First-principles data

DFT (PBEsol) run on wurtzite-type ZnO with lithium substituted on 4.17% and indium on 4.17% of the cation sites, σ = 0, single SQS configuration, Zn₄₄Li₂In₂O₄₈ (remark: not checked against measurements) finished: a-axis lattice parameter = 3.240 Å, c = 5.215 Å
DFT-LDA run on rock salt AlN with Zn on 16.7% of the cation sites and Si on 16.7% of the cation sites, stress-free, one quasi-random Al32Zn8Si8N48 cell (remark: not checked against measurements) finished: a-axis lattice parameter = 4.030 Å
r2SCAN meta-GGA run on ZnO, layered hexagonal, buckling suppressed by constraint, Mg dopant on 33.3% of cation sites, lattice-matched in plane to wurtzite (0001), biaxially strained by -1%, one SQS supercell (Zn₃₂Mg₁₆O₄₈) (remark: not checked against measurements) finished: a-axis lattice parameter = 3.215 Å, c = 4.813 Å
DFT (PBEsol) run on rutile TiO2, (001) film clamped to the lattice of IrO2, space group P42/mnm, the ideal rutile cell's axes a ≤ b (remark: not checked against measurements) finished: cell length a = 4.472 Å, unit cell parameter b = 4.472 Å, lattice constant c = 2.995 Å, unit-cell volume per formula unit (V/Z) = 29.95 Å3
r2SCAN meta-GGA run on TiCuSi (space group Pnma), axes b < a < c finished: a-axis length = 6.172 Å, unit-cell parameter b = 3.728 Å, lattice constant c = 7.085 Å
DFT (PBEsol) run on rutile TiO2 with 2 La for Ti and 1 O vacancy in 8 formula units, lowest arrangement found, (110) film clamped to the lattice of SnO2, space group P1, the ideal rutile cell's axes a ≤ b (remark: not checked against measurements; the rutile cell is probably only metastable; the rutile cell is partly reconstructed; for one orientation of the dopants) finished: cell length a = 4.896 Å, unit cell parameter b = 5.074 Å, lattice constant c = 3.245 Å, unit-cell volume per formula unit (V/Z) = 38.51 Å3, maximum lattice angle deviation from 90° = 16.5 degrees
r²SCAN+rVV10 run on wurtzite-phase ZnO in which sulfur occupies 4.17% of the anion positions, relaxed lattice, Zn₄₈O₄₆S₂ simulation cell (remark: not checked against measurements) finished: a-axis lattice parameter = 3.247 Å, c = 5.235 Å
r²SCAN+rVV10 run on polar o-Hf₀.₅Zr₀.₅O₂ with 3.12% of the cations replaced by Mg and 1.56% of the O sites left vacant as compensation, (111) layer biaxially strained by +2%, one Zr₁₆Hf₁₅MgO₆₃ quasirandom cell, no configurational averaging (remark: not checked against measurements) finished: a-axis lattice parameter = 5.290 Å, b-axis lattice parameter = 5.084 Å, c = 5.102 Å